Calculated properties

Compound; Symmetry; System; Method; Remark; Result
hydroxylated MgO(111) surface (13.1 bridging OH per nm²) after substitution of 13.1 OH per nm² with Br; -; periodic surface cell, 0.92 nm² in area; rev-vdW-DF2//r²SCAN+rVV10; a rebuilt layer, which a real surface needn't reach; shift of the vacuum level from the unmodified surface (against the potential deep in the slab) 3.73 eV
Ga-Zn-O in the amorphous phase (Ga:Zn at. ratio 1:2); -; "Zn atom (bonded to 4 O; 3.36 Å from the defect) at an O vacancy (charge 0; the missing O was bonded to 1 Ga and 2 Zn; nearest metals Zn at 1.6 Å, Zn at 1.6 Å, Ga at 1.6 Å, Zn at 3.3 Å and Zn at 3.4 Å)"; r2SCAN meta-GGA; "such values missed their lab check; a learned potential made the glass"; "quadrupole coupling C_Q of ⁶⁷Zn 12.5 MHz; field-gradient asymmetry η 0.59"
rutile GeO2; P42/mnm; Hg on Ge's site, charge +1, spin 1/2, about D2h symmetry, nucleus: Ge with 6 O at 1.83 to 1.91 Å, 3.5 Å from the atom with the most spin, mean of 4 alike; PBEsol on HSE06 geometries; the isotropic part lacks core polarization; "isotropic ⁷³Ge hyperfine coupling a -0.03 MHz; axial ⁷³Ge hyperfine coupling b (A∥ = a + 2b) -0.37 MHz"
amorphous SiO₂ surface with 4.1 OH groups per nm²; -; "band of the O-H stretch of hydrogen-bonded OH bonded to Si (the higher in wavenumber of 2 such; one mode per cell) at the reacting site before the step O-H* + SiMe3(OEt) → O-SiMe2(OEt)* + CH4, computational cell 1.5 nm² in area"; DFT (PBEsol); "not checked against measurements; one small patch, and a learned potential made the glass"; infrared intensity (per cell, field normal to the surface) 12 km/mol
zinc-blende gallium monoarsenide; -; O_As-B_Ga pair, charge 0, spin 1/2, about C3v symmetry, nucleus: As with 4 Ga at 2.45 to 2.46 Å, 5.85 Å from the atom with the most spin, mean of 3 alike; DD-PBE0 on HSE06 geometries; "this charge is never the stable one; the isotropic part lacks core polarization"; "isotropic ⁷⁵As hyperfine coupling a 76.4 MHz; axial ⁷⁵As hyperfine coupling b (A∥ = a + 2b) 6.54 MHz"
wurtzite gallium mononitride; -; V_N-Fe_Ga pair, energetically preferred configuration in each charge state; HSE06 hybrid DFT; not checked against measurements; "lowest principal value of the elastic dipole (positive if it expands the crystal) (charge -1, Fermi level at the valence band top) -11.8 eV; middle principal value of the elastic dipole (positive if it expands the crystal) (charge -1, Fermi level at the valence band top) -2.6 eV; highest principal value of the elastic dipole (positive if it expands the crystal) (charge -1, Fermi level at the valence band top) -2.6 eV"
GaP (F-43m) with Si on 6.25% of the Ga sites (1.5×10²¹ cm⁻³); -; periodic array of neutral dopants, at the undoped r2SCAN lattice, no spin-orbit coupling; LAK on r²SCAN geometries; "the same calculation in HSE06 missed its lab check; the sampled k-points may miss some valleys"; "Fermi level above the valence band edge 2.469 eV; optical effective mass of the electrons 0.439 m_e; unscreened plasma energy 2.20 eV"
PtAl; P213; free-standing 0.73 nm thick (100) film, 6 atomic layers, both faces Al/Pt-terminated and cut 0.92 Å above the next Al/Pt layer, with 4.2 H atoms/nm² adsorbed in an ordered layer on the top face; r2SCAN meta-GGA; not checked against measurements; adsorption energy per H atom (against ½ H2, negative if bound, without zero-point energy) -0.29 eV
Ti adatom on freestanding 1L-MoS₂ (2H, biaxial strain ε = +2%); -; -; HSE06 hybrid DFT; such sites, shapes and spins missed their lab check; "height of the Ti atom above the sheet's outer atomic plane (charge +1) 1.49 Å; Bader charge of the Ti atom (charge +1) 1.33 e; net spin moment (charge 0) 0.0 μB; distance from the Ti atom to its nearest neighbour, S (charge 0) 2.12 Å; Bader charge of the Ti atom (charge 0) 1.48 e"
Ga₃AlP₄; P4̄3m, no. 215; point defect Ti_Al, ordered alloy, at the chemical-potential limit that minimizes the defect formation energy, μ_Ti = -1.6 eV and μ_Al = -0.45 eV referenced to the elements; r²SCAN with HSE06 band edges; not checked against measurements; "formation energy with Fermi level at valence band top (charge +1) 1.10 eV; formation energy with Fermi level at valence band top (charge 0) 2.08 eV; formation energy with Fermi level at valence band top (charge -1) 3.75 eV; formation energy with Fermi level in mid gap 2.08 eV"
one Sr atom on substrate-free monolayer 1H-TaS₂ with one vacant Ta site; -; adsorption site on approach from below; rev-vdW-DF2; the same calculation in r2SCAN+rVV10 missed its lab check; distance from the sheet's mid-plane 3.23 Å
gaseous Mg(EtCp)(OH); -; name: (ethylcyclopentadienyl)(hydroxo)magnesium; ωB97X-D3(BJ); -; "Hirshfeld charge on the Mg atom 0.58 e; Hirshfeld charge on the ethylcyclopentadienyl ligand -0.18 e; Hirshfeld charge on the hydroxo ligand -0.40 e"
a parallel bilayer of GaSe-type AlSe on ZrS2 in AbC AbbA stacking; -; sites lettered from the bottom, anions in capitals, strained to a common lattice; optB86b-vdW; not checked against measurements; "electrostatic potential step (vacuum above minus below) 119.2 mV; interlayer shear mode of rigid layers 18.5 cm-1; interlayer breathing mode of rigid layers 35.6 cm-1"
polar orthorhombic hafnium(IV) oxide; Pca2₁, no. 29; Oᵢ-Oᵢ pair, charge -1, spin 1/2, about C1 symmetry, nucleus: O with 3 Hf at 2.03 to 2.29 Å, 4.03 Å from the atom with the most spin; r²SCAN on HSE06 geometries; "this charge is never the stable one; the electron may be partly the host's own; in a test radical the isotropic part was over 25% off the all-electron value"; "isotropic ¹⁷O hyperfine coupling a -6.07 MHz; axial ¹⁷O hyperfine coupling b (A∥ = a + 2b) -5.70 MHz"
hafnium disilicide; Cmcm, no. 63; free-standing 1.82 nm thick (001) film, number of atomic layers: 10, T: 300 K, transport axis: [11̄0]; r2SCAN meta-GGA; not checked against measurements; "ballistic conductance per width 4.44 G₀/nm; ballistic conductance per cross-sectional area 0.189 ×10¹⁵ S/m²; ratio to the bulk's ballistic conductance per area 0.779; ratio to the bulk's conductivity (at the same constant relaxation time) 0.550"
elementary step cyclo[C(CH₃)(SiI)CHCHCHCH]* → cyclo[C(CH₃)(Si)CHCHCHCH]* + I* on ZrSi₂(021) with Si termination (lattice setting c < a < b); -; -; optB88-vdW//rev-vdW-DF2; not checked against measurements; reaction energy (each species adsorbed separately) -0.99 eV